Task: estimate the DD-PBE0 on HSE06 geometries result for the C-H pair (C_{Si}–H_{i}) in Si-I (charge 0, spin 1/2, about C3v symmetry, nucleus: Si with 4 Si at 2.34 to 2.36 Å, 3.55 Å from the atom with the most spin, mean of 3 alike).
Answer: Voronoi spin population of the atom 0.032 electrons

Q: What does r2SCAN on HSE06 geometries give for F on C's site next to interstitial O in 4H-SiC (space group P63mc) (4H polytype, charge 0, spin 1/2, on the quasi-cubic site of C, about Cs symmetry, nucleus: Si with 4 C at 1.88 to 1.89 Å, 2.91 Å from the atom with the most spin, mean of 2 alike) (remark: probably depends on the cell's size)?
A: The Voronoi spin population of the atom is 0.003 electrons.

Task: estimate the r2SCAN on HSE06 geometries result for interstitial W in monoclinic HfO2 (space group P21/c) (charge -3, spin 1/2, about C1 symmetry, nucleus: Hf with 7 O at 2.05 to 2.24 Å, 4.4 Å from the atom with the most spin) (remark: this charge is never the stable one).
Answer: Voronoi spin population of the atom 0.009 electrons

Task: estimate the r2SCAN on HSE06 geometries result for the Al-O pair (Al_{Si}–O_{i}) in beta-Si3N4 (space group P63/m) (charge +1, spin 1, about C1 symmetry, nucleus: O with 1 N at 1.45 Å and 1 Al at 1.92 Å, part of the defect, 3.63 Å from the atom with the most spin).
Answer: Voronoi spin population of the atom 0.367 electrons